First-principles data

1. 4H-ZnS [P63mc], -1% uniaxial strain along [11-20]: HSE06 calculated bandgap energy 3.4 eV; vs measured: unstrained ZnS (4H, P63mc): band gap = 3.85 eV
2. IrRuGe4 [P4/mmm]: MS0 calculated bandgap energy 0.0 eV